DFT results

1. PbSnSe3 (space group Pnma): G0W0 with spin-orbit coupling calculated band gap 1.1 eV
2. Al2Te3 (space group C2/m, No. 12): r2SCAN+rVV10 density 4.40 g/cm³, cohesive energy 3.49 eV/atom [measured: Al2Te3 (defect wurtzite): density = 4.5 g/cm³; Al2Te3 (phase not stated): cohesive energy = 3.36 eV per atom (heats of formation)]
3. Li4Y3InF16 (space group P-4, No. 81): DFT (r2SCAN) density 4.23 g/cm³, energy above competing phases 2 meV/atom, cohesive energy 5.24 eV/atom
4. Ni3CuAl3Si5 (space group R3m, No. 160): DFT (r2SCAN) net moment 0.0 μB per atom
5. GaSiO2 (space group P-6m2): DFT (r2SCAN) volume 18 Å³ per atom
6. In6B (space group Pm, No. 6): DFT (r2SCAN) volume 24 Å³ per atom
7. BaTi2Bi2 (space group I4/mmm, No. 139): DFT (PBEsol) volume 28 Å³ per atom
8. Fe3B4 (space group Immm, No. 71), (121) surface plane: DFT (r2SCAN) work function 4.9 eV
9. Mg2Fe5Cu2CdAl6 (space group P4/mmm, No. 123): r2SCAN+rVV10 (remark: metallic, and in good metals electrons carry most of the heat) Debye mean of the sound speeds 3.54 km/s, highest sound speed in any direction 6.07 km/s, lowest sound speed in any direction 2.46 km/s, acoustic impedance of a polycrystal 30.6 MRayl, least lattice thermal conductivity at 300 K by Cahill's model 1.03 W/(m K)
10. Al5Sb4P (space group I4/mmm): r2SCAN+rVV10 net moment 0.0 μB per atom
11. Nb3N2 (space group C2/m, No. 12): DFT (r2SCAN) net moment 0.0 μB per atom
12. IrP2O5 (space group C2, No. 5): r2SCAN+rVV10 volume 12 Å³ per atom
13. SiOI2 (space group Pna2_1, No. 33): hybrid DFT (HSE06) calculated least direct gap 4.65 eV
14. Ba5Ir2O10 (space group C2221): DFT (r2SCAN) volume 16 Å³ per atom
15. CuZr2N3 (space group P6_3/mmc, No. 194): DFT (r2SCAN) density 6.03 g/cm³, energy above competing phases 34 meV/atom, cohesive energy 6.31 eV/atom
16. La5PtGa3P (space group Imm2, No. 44): DFT (r2SCAN) (remark: the magnetic order is undecided) largest atomic moment 0.08 μB, magnetisation 0.03 T, size of the spin polarisation at Fermi level 7 %